Simulation summary

According to r²SCAN+rVV10, H₂Xe (I4/mmm) has a total magnetic moment per atom of 0.00 Bohr magnetons per atom.
At the r²SCAN+rVV10 level, Li2Sr5Ca10Si4S18 (R-3m) shows a calculated EP at the smallest direct gap of 1.60 eV.
According to r2SCAN, the (111) facet of Hf₂As₃ (P4/nmm) has a surface energy γ of 0.84 J/m².
According to a thermal average over PBEsol's bands (fitted to HSE06's, with spin-orbit coupling), MgBe4Te4S (P3m1) (carriers: holes) has a hole conductivity effective mass (HSE06 bands) of 0.397 m_e.
According to HSE06, MgAl₁₄O₁₈(NO₃)₂(OH)₆ (P1̄) has a calculated band-gap energy of 2.63 eV.
At the HSE06 level, GdSiBO₅ (P2₁/c) shows a calculated band-gap energy of 6.84 eV.
At the HSE06 level, YAl3C3 (P63/mmc) shows a mean atomic volume of 12.4 Å^3/atom.
At the Boltzmann equation in the hybrid HSE06 level, Gd₂Si₂O₇ (P1̄) (remark: without scattering by spins) shows a lattice thermal conductivity anisotropy κ_max/κ_min at 300 K (HSE06) of 1.4 and a lowest principal lattice thermal conductivity κ_lat at T = 300 K with the HSE06 hybrid functional of 1.28 W/m-K.